First-principles data

DFT (PBEsol) predicts that TaSnSe2 [P6_3/mmc] (remark: doubtful) has a density of states within about 0.2 eV of the Fermi level of 0.380 states/eV per atom.

r²SCAN+SOC gives an Au3Sn2Ge2(001) slab [C2/m] (thickness t = 12.5 Å) a density of states within about 0.2 eV of the Fermi level of 0.431 states/eV per atom.

DFT (PBEsol) gives a film with its surfaces parallel to the (010) planes of Cu3GeO4 (thickness ≈ 11 Å, indices referred to the ordered cell) (remark: doubtful) a density of states within about 0.2 eV of the Fermi level of 0.532 states/eV per atom.

optPBE-vdW gives a film with its surfaces parallel to the (100) planes of Ag4Zn5 (film thickness ~8 Å, {110}-oriented with respect to the parent cubic axes, Cu in place of the outermost Ag) a density of states within about 0.2 eV of the Fermi level of 0.304 states/eV per atom.

DFT-LDA predicts that a LaYAu4(101) slab [P4/mmm] (thickness t = 10.4 Å) has a density of states within about 0.2 eV of the Fermi level of 0.513 states/eV per atom.

SOGGA predicts that Co4NiCu [P3m1] has a density of states within about 0.2 eV of the Fermi level of 0.996 states/eV per atom, a spin polarisation near the Fermi level of -67.66 % and a largest spin moment on one atom of 1.636 μB.

r2SCAN meta-GGA gives IrGe2 [Fm-3m] a density of states within about 0.2 eV of the Fermi level of 0.400 states/eV per atom and a mean Fermi velocity of 7.455 10⁵ m/s.

HSE06 hybrid DFT predicts that Au2SnSb [R-3m] has a density of states within about 0.2 eV of the Fermi level of 0.381 states/eV per atom and a mean Fermi velocity of 11.28 10⁵ m/s.

HISS gives the (0001) surface of Co [P6/mmm] (10.4 Å film) (remark: doubtful: the cells may be in different spin or electronic states, so their differences needn't come from the stated change) a density of states within about 0.2 eV of the Fermi level of 0.118 states/eV per atom, a spin polarisation near the Fermi level of 96.01 % and a largest spin moment on one atom of 2.188 μB.

HSE06 hybrid DFT predicts that a SrCa2Au(110) slab [P4mm] (thickness t = 5.3 Å) has a density of states within about 0.2 eV of the Fermi level of 0.801 states/eV per atom.

HSE06 hybrid DFT predicts that MgIrRhAl [F-43m] has a density of states within about 0.2 eV of the Fermi level of 0.209 states/eV per atom and a mean Fermi velocity of 11.54 10⁵ m/s.

r2SCAN meta-GGA gives Fe2Si [P-62m] a density of states within about 0.2 eV of the Fermi level of 0.392 states/eV per atom, a spin polarisation near the Fermi level of -66.34 % and a largest spin moment on one atom of 2.580 μB.

DFT (PBEsol) predicts that a Ti3WRu4(11-20) slab [R-3m] (thickness t = 8.6 Å) (remark: doubtful) has a density of states within about 0.2 eV of the Fermi level of 0.749 states/eV per atom.

HISS gives Ni5AlSe2 [I4/mmm] a density of states within about 0.2 eV of the Fermi level of 0.302 states/eV per atom.

MS1 predicts that a Nb8Ir(100) slab [I4/mmm] (thickness t = 9.7 Å) has a density of states within about 0.2 eV of the Fermi level of 1.099 states/eV per atom.

vdW-DF3-opt2 predicts that LaYZn2In2 [P-3m1] has a density of states within about 0.2 eV of the Fermi level of 0.584 states/eV per atom.

SG4 predicts that the (100) surface of YCoGe2 [Cmcm] (6.1 Å film) has a density of states within about 0.2 eV of the Fermi level of 0.783 states/eV per atom.

optB88-vdW gives RuRh2Pd [P4/mmm] a density of states within about 0.2 eV of the Fermi level of 1.175 states/eV per atom and a mean Fermi velocity of 4.334 10⁵ m/s.

optB88-vdW predicts that a CaMg6Y2(11-20) slab [P6/mmm] (thickness t = 13.5 Å) has a density of states within about 0.2 eV of the Fermi level of 1.054 states/eV per atom.

r2SCAN meta-GGA predicts that a La3GeS2(001) slab [Immm] (thickness t = 6.3 Å) has a density of states within about 0.2 eV of the Fermi level of 0.469 states/eV per atom.

HSE06 hybrid DFT gives V8Mo [I4/mmm] a density of states within about 0.2 eV of the Fermi level of 1.105 states/eV per atom.

HSE06 hybrid DFT predicts that a film with its surfaces parallel to the (100) planes of TaWMo (roughly 13 Å in thickness, outermost Mo sites occupied by Ti) has a density of states within about 0.2 eV of the Fermi level of 0.702 states/eV per atom.

DFT-LDA predicts that a Mg8Bi(100) slab [I4/mmm] (thickness t = 4.9 Å) (remark: doubtful) has a density of states within about 0.2 eV of the Fermi level of 0.650 states/eV per atom.

HSE06 hybrid DFT predicts that the (311) surface of Pt3Al [Pm-3m] (7.0 Å film) has a density of states within about 0.2 eV of the Fermi level of 0.435 states/eV per atom.